formula	space group	case	theory	remark	result
gaseous OsF6⁺	-	doublet, cation of: osmium hexafluoride	ωB97X-D3(BJ)	-	zero-point vibrational energy (ZPVE) 0.418 eV; min. harmonic vib. freq. 115 cm⁻¹; harmonic wavenumber of the highest-frequency mode 832 cm⁻¹
W at the Σ3 (112)[1-10] symmetric tilt grain boundary in bcc Mo	-	one solute atom per 0.73 nm²	r²SCAN	not checked against measurements	free-surface segregation energy, ΔE$_{seg}$^FS, relative to substitutional solute in bulk Mo, with the solute where cleavage leaves it (negative = segregation favored) 0.35 eV
oxygen–barium neutral-atom pair in isolation	-	zero of energy at infinitely separated atoms, lowest electronic state obtained	scalar-relativistic MP2	not checked against measurements	interaction energy at a separation of 1.1 Å 37.25 eV; interaction energy at a separation of 1.2 Å 19.57 eV; interaction energy at a separation of 1.3 Å 9.013 eV; interaction energy at a separation of 1.4 Å 2.685 eV; interaction energy at a separation of 1.5 Å -1.139 eV; interaction energy at a separation of 1.6 Å -3.463 eV
SiGe (F-43m) with Al on 3.12% of the Si sites (7.3×10²⁰ cm⁻³)	-	ordered alloy, periodic array of neutral dopants, at the undoped r2SCAN lattice, no spin-orbit coupling	TASK on r2SCAN geometries	not checked against measurements	impurity scattering potential for holes (rms matrix element times cell volume) at q = 0.57 Å⁻¹ and 0.34 eV from the valence band edge 68 eV Å³
ferroelectric orthorhombic hafnium oxide	-	hafnium vacancy defect, q = -1, S = 1/2, approximately C1 symmetry	PBEsol on HSE06 geometries	the state is in doubt; the electron may be partly the host's own	net unpaired spin on all hafnium atoms combined 0.01 electrons; net unpaired spin on all oxygen atoms combined 0.99 electrons
elementary step CH$_3$C(C)CC(CH)CH$_2$* + O* → CH$_2$C(C)CC(CH)CH$_2$* + OH* on Ru(10$\bar{1}$5)	-	-	RPBE//rev-vdW-DF2	not checked against measurements	energy of reaction with all species adsorbed separately 0.23 eV
α-alumina	R$\bar{3}$c	nitrogen incorporated on the oxygen sublattice, charge 0, 1 unpaired e⁻, defect conc. 1E20/cm³	HSE06 (partly with r2SCAN force constants) + T-matrix and Boltzmann transport	the same calculation in r2SCAN missed its lab check; leaves out scattering by the defect's spin or reorientation	defect contribution to the mean phonon scattering rate at 2 THz 0.036 ns⁻¹; defect contribution to the mean phonon scattering rate at 3 THz 0.21 ns⁻¹; defect contribution to the mean phonon scattering rate at 4 THz 0.78 ns⁻¹; defect contribution to the mean phonon scattering rate at 6 THz 6.5 ns⁻¹; defect contribution to the mean phonon scattering rate at 8 THz 23 ns⁻¹; defect contribution to the mean phonon scattering rate at 12 THz 48 ns⁻¹
reaction Ta(N(CH3)2)3(NH2)* → Ta(HN(CH3)2)(N(CH3)2)2(NH)* on N-terminated ε-TaN(10-11)	-	-	harmonic transition-state theory on RPBE//rev-vdW-DF2	-	log10 of the forward rate coefficient in s⁻¹ at 200 °C -1.4; log10 of the forward rate coefficient in s⁻¹ at 300 °C 1.3; log10 of the forward rate coefficient in s⁻¹ at 400 °C 3.3; log10(k_−1/s⁻¹), reverse step, T = 300 °C -3.4